Computed values

* rutile iron dioxide, transition: Néel: HSE06 fit to orders, Monte Carlo Néel temperature from HSE06 energy mapping 308 K
* alpha-MnTe (space group P63/mmc), transition: Néel: HSE06 fit to orders, Monte Carlo Néel temperature from HSE06 energy mapping 392 K; vs lab value: Néel temperature = 307 K (NiAs (B8_1) type, from susceptibility maximum, resistivity and specific heat anomalies)
* V2SiO5 (space group Fddd), transition: Néel: HSE06 fit to orders, Monte Carlo Néel temperature from HSE06 energy mapping 185 K
* Mg6TcO8 (space group Fm-3m, no. 225), transition: Néel: HSE06 fit to orders, Monte Carlo Néel temperature from HSE06 energy mapping 4 K